Calculations on a vacancy of C next to a vacancy of C in 4H-SiC (P63mc) (4H polytype, charge +1, spin 1/2, on the hexagonal site of C and the quasi-cubic site of C, about Cs symmetry, nucleus: C with 4 Si at 1.87 to 2.03 Å, 3.43 Å from the atom with the most spin, mean of 2 alike) with PBEsol on HSE06 geometries yield an isotropic ¹³C hyperfine coupling a of 30.4 MHz, an axial ¹³C hyperfine coupling b (A∥ = a + 2b) of 4.32 MHz and a net spin on the atom (in its Voronoi cell) of 0.045 electrons.
With PBEsol on HSE06 geometries, we obtain for the C_i–C_i complex in carbon (Fd-3m) (charge -1, spin 1/2, about C1 symmetry, nucleus: C with 3 C at 1.28 to 1.41 Å, part of the defect, 2.36 Å from the atom with the most spin) an isotropic ¹³C hyperfine coupling a of 4.29 MHz, an axial ¹³C hyperfine coupling b (A∥ = a + 2b) of 0.66 MHz and a net spin on the atom (in its Voronoi cell) of 0.006 electrons.